Computed values

| formula | symmetry | case | functional | remark | result |
|---|---|---|---|---|---|
| monoclinic HfO<sub>2</sub> | P2<sub>1</sub>/c | Fe interstitial (Fe<sub>i</sub>), net spin 3 μB at charge +1 and 2 μB at charge 0 | HISS | the host also self-traps holes; such values missed their lab check | vertical emission energy if radiative (hole capture at charge 0) 4.23 eV |
| antiferrodistortive SrTiO<sub>3</sub> | - | Rh replacing Ti (Rh<sub>Ti</sub>), net spin 3 μB at charge +2 and 2 μB at charge +1 | HSE06 hybrid DFT | depends on the cell's size; may include a distortion of the host itself; such energies were too low in their lab check | vertical emission energy if radiative (electron capture at charge +2) 2.02 eV; vertical photoionization energy (hole release from charge +2) 1.34 eV |
| sapphire (Al<sub>2</sub>O<sub>3</sub>) | - | Ge-vacancy pair (Ge<sub>Al</sub>–Vac<sub>O</sub>), net spin 0 μB at charge +3 and 1 μB at charge +2, in a metastable form at charge +2 | HSE06 hybrid DFT | one charge is never the lowest (negative U); the pair isn't bound at some charges; such energies were too low in their lab check | vertical emission energy if radiative (electron capture at charge +3) 3.68 eV; vertical photoionization energy (electron release from charge +2) 6.90 eV; vertical emission energy if radiative (hole capture at charge +2) 1.21 eV; vertical photoionization energy (hole release from charge +3) 4.43 eV |
| HfZrO4 | Pc | Ta on Hf's site next to interstitial H, net spin 1 μB at charge -1 and 0 μB at charge -2, in a metastable form at charge -1 | HSE06 hybrid DFT | a lower electronic state was found; the host also self-traps holes; such energies were too low in their lab check | vertical emission energy if radiative (hole capture at charge -2) 3.53 eV |
| m-ZrO<sub>2</sub> | - | Pt replacing Zr (Pt<sub>Zr</sub>), net spin 2 μB at charge +2 and 1 μB at charge +1 | HISS | the same atoms are lower as another defect; such values missed their lab check | vertical emission energy if radiative (electron capture at charge +2) 4.61 eV |
| diamond (C) | - | C interstitial (C<sub>i</sub>), net spin 0 μB at charge 0 and 1 μB at charge -1 | HSE06 hybrid DFT | the spin is unsure; may be a broken-symmetry spin state; such energies were too low in their lab check | vertical emission energy if radiative (electron capture at charge 0) 1.01 eV; vertical photoionization energy (electron release from charge -1) 1.18 eV; vertical emission energy if radiative (hole capture at charge -1) 4.11 eV; vertical photoionization energy (hole release from charge 0) 4.29 eV |
| 4H-SiC | - | vacancy-F pair (Vac<sub>Si</sub>–F<sub>i</sub>), on the quasi-cubic site of Si, net spin 2 μB at charge -1 and 1 μB at charge -2 | HSE06 hybrid DFT | the spin is unsure; such energies were too low in their lab check | vertical emission energy if radiative (electron capture at charge -1) 0.25 eV; vertical photoionization energy (electron release from charge -2) 1.01 eV; vertical emission energy if radiative (hole capture at charge -2) 2.13 eV; vertical photoionization energy (hole release from charge -1) 2.89 eV |
| monoclinic Ga<sub>2</sub>O<sub>3</sub> | - | N-vacancy pair (N<sub>O</sub>–Vac<sub>Ga</sub>), on the Ga site with 4 O neighbours at a mean 1.84 Å and the O site with 3 Ga neighbours at a mean 1.87 Å, net spin 0 μB at charge -2 and 1 μB at charge -3 | r2SCAN meta-GGA | one charge is never the lowest (negative U); a lower electronic state was found; the pair isn't bound at some charges; the host also self-traps holes; such energies were too low in their lab check | vertical emission energy if radiative (hole capture at charge -3) 0.41 eV |
| β-Si<sub>3</sub>N<sub>4</sub> | P6<sub>3</sub>/m | C replacing Si (C<sub>Si</sub>), net spin 1 μB at charge +1 and 0 μB at charge 0 | DD-r2SCAN | such values missed their lab check | vertical emission energy if radiative (electron capture at charge +1) 4.13 eV; vertical photoionization energy (hole release from charge +1) 2.82 eV |
| bixbyite In2O3 | Ia-3 | interstitial F, net spin 1 μB at charge 0 and 0 μB at charge -1 | HISS | such values missed their lab check | vertical emission energy if radiative (electron capture at charge 0) 0.23 eV |
| α-quartz SiO<sub>2</sub> | - | Al-vacancy pair (Al<sub>Si</sub>–Vac<sub>O</sub>), net spin 1 μB at charge 0 and 0 μB at charge -1 | r2SCAN meta-GGA | one charge is never the lowest (negative U); such energies were too low in their lab check | vertical emission energy if radiative (electron capture at charge 0) 1.70 eV; vertical photoionization energy (electron release from charge -1) 5.42 eV; vertical emission energy if radiative (hole capture at charge -1) 1.19 eV; vertical photoionization energy (hole release from charge 0) 4.91 eV |
| diamond cubic Si | Fd-3m | Sn-Zn pair (Sn<sub>Si</sub>–Zn<sub>Si</sub>), net spin 0 μB at charge 0 and 1 μB at charge -1 | DD-r2SCAN | such values missed their lab check | vertical emission energy if radiative (electron capture at charge 0) 0.64 eV; vertical photoionization energy (electron release from charge -1) 0.83 eV; vertical emission energy if radiative (hole capture at charge -1) 0.32 eV; vertical photoionization energy (hole release from charge 0) 0.50 eV |
| wurtzite GaN | - | F-Ge pair (F<sub>N</sub>–Ge<sub>Ga</sub>), net spin 1 μB at charge +2 and 0 μB at charge +1 | r2SCAN meta-GGA | one charge is never the lowest (negative U); the pair isn't bound at some charges; such energies were too low in their lab check | vertical emission energy if radiative (electron capture at charge +2) 0.55 eV; vertical photoionization energy (hole release from charge +2) 1.81 eV |
| InGaZnO<sub>4</sub> | P2/m | Zn-vacancy pair (Zn<sub>Ga</sub>–Vac<sub>Ga</sub>), with its cations ordered, net spin 3 μB at charge +1 and 2 μB at charge 0, in a metastable form at charge +1 | HISS | the same atoms are lower as another defect; such values missed their lab check | vertical emission energy if radiative (electron capture at charge +1) 1.59 eV; vertical photoionization energy (hole release from charge +1) 2.46 eV |
| diamond-cubic Ge | Fd-3m | Al-In pair (Al<sub>Ge</sub>–In<sub>Ge</sub>), net spin 1 μB at charge -1 and 0 μB at charge -2 | HISS | the pair isn't bound at some charges; such values missed their lab check | vertical emission energy if radiative (electron capture at charge -1) 0.26 eV; vertical photoionization energy (electron release from charge -2) 0.64 eV; vertical emission energy if radiative (hole capture at charge -2) 0.42 eV; vertical photoionization energy (hole release from charge -1) 0.80 eV |
| rutile GeO<sub>2</sub> | - | Hg replacing Ge (Hg<sub>Ge</sub>), net spin 0 μB at charge +2 and 1 μB at charge +1 | r2SCAN meta-GGA | a lower electronic state was found; one charge would lose its carrier to a band; such energies were too low in their lab check | vertical emission energy if radiative (electron capture at charge +2) 2.35 eV; vertical photoionization energy (hole release from charge +2) 0.16 eV |
| rutile TiO<sub>2</sub> | P4<sub>2</sub>/mnm | Hg replacing Ti (Hg<sub>Ti</sub>), net spin 1 μB at charge +1 and 0 μB at charge 0 | HISS | one charge is never the lowest (negative U); depends on the cell's size; the host also self-traps holes; such values missed their lab check | vertical emission energy if radiative (hole capture at charge 0) 0.30 eV; vertical photoionization energy (hole release from charge +1) 2.37 eV |
| w-AlN | - | K replacing Al (K<sub>Al</sub>), net spin 0 μB at charge +2 and 1 μB at charge +1 | r2SCAN meta-GGA | the spin is unsure; may be a broken-symmetry spin state; such energies were too low in their lab check | vertical emission energy if radiative (electron capture at charge +2) 4.28 eV; vertical photoionization energy (hole release from charge +2) 0.63 eV |
| rock-salt MgO | - | Cu replacing Mg (Cu<sub>Mg</sub>), net spin 2 μB at charge +1 and 1 μB at charge 0 | HISS | such values missed their lab check | vertical emission energy if radiative (electron capture at charge +1) 4.82 eV; vertical photoionization energy (electron release from charge 0) 7.41 eV; vertical emission energy if radiative (hole capture at charge 0) 0.40 eV; vertical photoionization energy (hole release from charge +1) 2.99 eV |
| A-type La<sub>2</sub>O<sub>3</sub> | - | Ge replacing La (Ge<sub>La</sub>), net spin 1 μB at charge -2 and 0 μB at charge -3 | DD-r2SCAN | one charge is never the lowest (negative U); it has rearranged away from the named sites; such values missed their lab check | vertical emission energy if radiative (electron capture at charge -2) 0.35 eV; vertical photoionization energy (electron release from charge -3) 2.24 eV |
| cubic Y<sub>2</sub>O<sub>3</sub> | - | Cl replacing O (Cl<sub>O</sub>), net spin 1 μB at charge 0 and 2 μB at charge -1 | HSE06 hybrid DFT | the host also self-traps holes; such energies were too low in their lab check | vertical emission energy if radiative (hole capture at charge -1) 3.86 eV |
| ZB GaAs | - | Fe interstitial (Fe<sub>i</sub>), net spin 4 μB at charge +2 and 3 μB at charge +1, in a metastable form at charge +1 | DD-r2SCAN | such values missed their lab check | vertical emission energy if radiative (electron capture at charge +2) 0.87 eV; vertical photoionization energy (electron release from charge +1) 1.18 eV; vertical emission energy if radiative (hole capture at charge +1) 0.17 eV; vertical photoionization energy (hole release from charge +2) 0.47 eV |
| HfSiO<sub>4</sub> | I4<sub>1</sub>/amd | Cu replacing Hf (Cu<sub>Hf</sub>), net spin 2 μB at charge -1 and 1 μB at charge -2 | HSE06 hybrid DFT | such energies were too low in their lab check | vertical emission energy if radiative (electron capture at charge -1) 4.54 eV; vertical photoionization energy (electron release from charge -2) 6.84 eV; vertical emission energy if radiative (hole capture at charge -2) 0.40 eV; vertical photoionization energy (hole release from charge -1) 2.70 eV |
| cubic ZnS | - | Ti replacing Zn (Ti<sub>Zn</sub>), net spin 0 μB at charge +2 and 1 μB at charge +1 | HSE06 hybrid DFT | such energies were too low in their lab check | vertical emission energy if radiative (electron capture at charge +2) 2.24 eV; vertical photoionization energy (electron release from charge +1) 3.23 eV; vertical emission energy if radiative (hole capture at charge +1) 0.15 eV; vertical photoionization energy (hole release from charge +2) 1.13 eV |